How well do first-principles methods describe CaTiO3 (Pnma)?

### Density
| source | value | notes |
|---|---|---|
| LDA | 4.203 g/cm³ | calculated |
| experiment | 4 g/cm³ | perovskite, approximate |
| experiment | 4.1 g/cm³ | orthorhombic phase II, 298 K |
| experiment | 4044 kg/m³, or 4.044 g/cm³ | orthorhombic perovskite |

### Formation energy
| source | value | notes |
|---|---|---|
| LDA | -3.544 eV/atom | calculated |
| experiment | -1658.5 kJ/mol, or -3.4379 eV/atom | formation enthalpy, perovskite, 298 K |
| experiment | -1660.6 kJ/mol, or -3.4422 eV/atom | formation enthalpy, 298 K |
| experiment | -1661 kJ/mol, or -3.4423 eV/atom | formation enthalpy, perovskite, orthorhombic, 298 K |
| experiment | -1658.5 kJ/mol, or -3.4379 eV/atom | formation enthalpy, 298 K |

### Band gap
| source | value | notes |
|---|---|---|
| LDA | 2.40 eV | calculated |
| PBE | 2.50 eV | calculated |
| experiment | 3.49 eV | - |
| experiment | 3.5 eV | powder |
| experiment | 3.62 eV | - |